DFT results

When Cd3STe2 in Cmc21 (keeping the Hg3STe2 lattice) is calculated with DFT (r2SCAN), the calculated minimum direct band gap is 1.247 eV.
When BaSnTe2 in R-3m is calculated with DFT (LDA), the me* is 0.19 m₀.
We ran r²SCAN+SOC on Mg5PdAl in P4/mmm (on the lattice of Mg5PdIn) and found that its DOS within ~0.2 eV of EF is 0.325 states/eV per atom.
We ran DFT (r2SCAN) on V3CrRu4 in Im-3m (remark: doubtful) and found that its mean atomic volume is 13.5 A^3/atom.
We ran MACE-MPA-0 (machine-learned potential) on PdIn2 in I4/mcm ((100) in-plane biaxial strain of +1.6%) and found that its lowest optical-branch frequency at the BZ center (negative for an imaginary mode) is 63.32 cm⁻¹.
We ran MACE-MPA-0 (machine-learned potential) on calcium orthosilicate in P21/m (remark: without LO-TO splitting) and found that its maximum zone-center phonon frequency (no LO-TO splitting) is 918 cm⁻¹.
We ran r²SCAN+D3(BJ) on skippenite (Bi2Se2Te) in R-3m (at 3 GPa) and found that its volume change is -6.745 %.
When ScGaAl2N4 in P4mm (at 2 GPa) is calculated with DFT-PBEsol, the lowest optical-branch frequency at the BZ center (negative for an imaginary mode) is 152.1 cm⁻¹, the Tr(κL)/3 at 300 K is 9.094 W m-1 K-1, the lattice contribution to the thermal conductivity normal to the c axis at 300 K is 10.21 W m-1 K-1, the κL,c(300 K) is 6.870 W m-1 K-1 and the isotropic average of the lattice thermal conductivity tensor at 300 K in the absence of isotopic disorder is 9.109 W m-1 K-1.
We ran DFT (LDA) on TaSi3Ge4 in Pm (remark: doubtful: it includes the strain energy of another functional's geometry) and found that its E_f is 0.40 eV/atom.
When YZnNiGe2 in I-4m2 is calculated with DFT (r2SCAN), the DOS within ~0.2 eV of EF is 0.222 states/eV per atom.
When Ta2NbSi in Ama2 is calculated with DFT-PBEsol, the unit cell dimension a is 5.100 Å, the cell parameter along the b axis is 7.146 Å, the cell length c is 7.146 Å, the crystallographic density Dx is 12.32 g/cm3 and the average distance from each atom to its closest neighbor is 2.597 Å.
We ran PET-OMat-S (machine-learned potential) on AgCu3Al2 in P3m1 and found that its E_f is -0.03 eV/atom.
We ran hybrid DFT (HSE06) on NiCuTe in P4/nmm and found that its DOS within ~0.2 eV of EF is 0.329 states/eV per atom, its Voigt–Reuss–Hill shear modulus is 36.71 GPa, its VRH-averaged elastic modulus E is 98.23 GPa, its elastic stiffness constant C11 is 156.2 GPa, its elastic stiffness constant C12 is 55.51 GPa and its elastic stiffness constant C13 is 79.46 GPa.
We ran rSCAN on WMoGa in I4mm and found that its mean atomic volume is 15.3 A^3/atom.
We ran HSE06+D3 on AgNCO in Cmcm and found that its mean atomic volume is 15.9 A^3/atom.
When Sn5PbO8 in P-1 is calculated with r²SCAN+rVV10, the hole eff. mass (directional harmonic avg.) is 0.878 m₀, the maximum zone-centre vibrational frequency of the computational cell is 687.0 cm⁻¹ and the ΔE_mix vs. P21/c Sn3O4 and P21/c Pb3O4 is 108.4 meV atom⁻¹.
When Hf3Mn2Pd in P4/mmm is calculated with DFT (r2SCAN), the unit cell dimension a is 3.196 Å, the cell length c is 9.601 Å, the crystallographic density Dx is 12.73 g/cm3 and the average distance from each atom to its closest neighbor is 2.720 Å.
When SrCu2Cd in R-3m is calculated with MACE-MPA-0 (machine-learned potential), the lowest optical-branch frequency at the BZ center (negative for an imaginary mode) is 55.87 cm⁻¹.
We ran PET-OMAD-S (machine-learned potential) on TiTa2W3 in P4/mmm and found that its Voigt–Reuss–Hill shear modulus is 44.96 GPa, its VRH-averaged elastic modulus E is 126.0 GPa, its elastic stiffness constant C11 is 273.1 GPa, its elastic stiffness constant C12 is 180.8 GPa, its elastic stiffness constant C13 is 184.3 GPa and its elastic stiffness constant C33 is 270.6 GPa.
We ran DFT (r2SCAN) on WNiPt3 in Cm and found that its E_f is -0.25 eV/atom.
When PdAlO2 in R-3m is calculated with DFT-PBEsol, the elastic stiffness constant C33 is 651.5 GPa, the elastic stiffness constant C44 is 53.40 GPa, the orientationally averaged unscreened plasma frequency is 3.990 eV, the basal-plane Drude plasma energy ħω_p is 4.826 eV, the intraband plasma energy for polarisation parallel to the c axis is 1.085 eV and the product of resistivity and electron mean free path, averaged over directions is 22.89 10⁻¹⁶ Ω m².
When K3H2Br in P-3m1 is calculated with DFT (LDA) (remark: doubtful), the hole eff. mass (directional harmonic avg.) is 2.198 m₀.
We ran DFT (r2SCAN) on TaPtGa in F-43m and found that its calculated energy band gap is 1.26 eV.
When CrAu2 in Fmmm is calculated with DFT-PBEsol, the B0 is 152 GPa.